Calculated properties

Within DFT-PBEsol, Cu3CsSSe (No. 156) (remark: without LO-TO splitting) is found to have a highest Γ-point phonon frequency of 414 cm-1. Within DFT-r2SCAN, ordered Ba0.25Sr0.75O (No. 221) (remark: doubtful: two programs disagree under PBEsol) is found to have a static relative permittivity of 31. Within rVV10, Na3Ca3AsSb2 (P-62m) is found to have a calculated energy band gap of 1.1 eV. Rb2WOCl5 (I4mm) (+1.5% uniaxial strain along [001]) was studied in PET-OMat-S (machine-learned potential), where its mean atomic volume equals 30 A^3/atom. Within DSH, TeSe3O8 (No. 40) (uniaxial strain ∥ [010]: -2%) is found to have a calculated minimum direct band gap of 6.031 eV. SnHgCuAuS4 (No. 82) was studied in DFT-PBEsol, where its mean atomic volume equals 22 A^3/atom. Within AM05, InAg2Ca (No. 225) (constrained to the YAg2In lattice) is found to have a mean density of states in a window of roughly ±0.2 eV centred on EF of 0.423 states/eV per atom. Within PET-OMAD-S (machine-learned potential), 2H-copper gallium oxide is found to have an orientation-averaged phonon thermal conductivity at room temperature of 16.90 W/m-K, a κ_lat ⊥ c at room temperature of 14.72 W/m-K, a c-axis lattice thermal conductivity at room temperature of 21.26 W/m-K and an isotropic average of the lattice thermal conductivity tensor at room temperature in the absence of isotopic disorder of 17.16 W/m-K. Within DFT-PBEsol, V2NbTa3C6 (No. 156) is found to have a mean density of states in a window of roughly ±0.4 eV centred on EF of 0.400 states/eV per atom, an isotropic shear modulus μ (Hill approximation) of 222.8 GPa, an isotropic Young's modulus in the Voigt–Reuss–Hill (VRH) scheme of 544.8 GPa, a c11 of 609.6 GPa, a c12 of 174.4 GPa and a c13 of 201.5 GPa. Within PET-OMAD-S (machine-learned potential), MoW4Ta3 (No. 25) is found to have a mean atomic volume of 17 A^3/atom. Within DFT-PBEsol, Mg3BeTe3S (No. 8) is found to have a static relative permittivity of 8. AlGaS2Se (No. 8) (uniaxial strain ∥ [010]: +2.4%) was studied in DFT-r2SCAN, where its mean atomic volume equals 23 A^3/atom.